RPBE + transition-state theory with r2SCAN vibrations predicts that orthorhombic hafnium disilicide [Cmcm] (at stoichiometry) (remark: the same calculation in r2SCAN missed its lab check on diffusion in compounds; a lower path may exist) has a Arrhenius activation energy at 300 °C of the net-transport (not tracer) diffusivity of Hf (along c) of 3.47 eV, a log10 of the net-transport (not tracer) diffusivity of Hf in cm²/s at 100 °C (along c) of -47.7, a log10 of the net-transport (not tracer) diffusivity of Hf in cm²/s at 300 °C (along c) of -31.4 and a log10 of the net-transport (not tracer) diffusivity of Hf in cm²/s at 400 °C (along c) of -26.9.

PBEsol + transition-state theory with r2SCAN vibrations gives orthorhombic Hf-Al compound HfAl [Cmcm] (Hf excess of 0.2 at.%) (remark: the same calculation in r2SCAN missed its lab check on diffusion in compounds; a lower path may exist) a Arrhenius activation energy at 300 °C of the net-transport (not tracer) diffusivity of Hf (along a) of 2.66 eV, a log10 of the net-transport (not tracer) diffusivity of Hf in cm²/s at 100 °C (along a) of -40.6, a log10 of the net-transport (not tracer) diffusivity of Hf in cm²/s at 300 °C (along a) of -28.0 and a log10 of the net-transport (not tracer) diffusivity of Hf in cm²/s at 400 °C (along a) of -24.6.

PBEsol + transition-state theory with r2SCAN vibrations predicts that tetragonal dihafnium silicide [I4/mcm] (at stoichiometry) (remark: the same calculation in r2SCAN missed its lab check on diffusion in compounds; a lower path may exist) has a Arrhenius activation energy at 300 °C of the net-transport (not tracer) diffusivity of Hf (along c) of 5.83 eV, a log10 of the net-transport (not tracer) diffusivity of Hf in cm²/s at 100 °C (along c) of -79.2, a log10 of the net-transport (not tracer) diffusivity of Hf in cm²/s at 300 °C (along c) of -51.7 and a log10 of the net-transport (not tracer) diffusivity of Hf in cm²/s at 400 °C (along c) of -44.1.

r2SCAN + transition-state theory with r2SCAN vibrations predicts that orthorhombic hafnium monosilicide [Pnma] (at stoichiometry) (remark: this method missed its lab check on diffusion in compounds; a lower path may exist) has a Arrhenius activation energy at 300 °C of the net-transport (not tracer) diffusivity of Hf (along a) of 6.08 eV, a log10 of the net-transport (not tracer) diffusivity of Hf in cm²/s at 100 °C (along a) of -81.9, a log10 of the net-transport (not tracer) diffusivity of Hf in cm²/s at 300 °C (along a) of -53.3, a log10 of the net-transport (not tracer) diffusivity of Hf in cm²/s at 400 °C (along a) of -45.3, a prefactor of the net-transport (not tracer) diffusivity of Hf (along a) of 2 cm²/s and an activation volume of the net-transport (not tracer) diffusivity of Hf (along a) of 1.61 atomic volumes.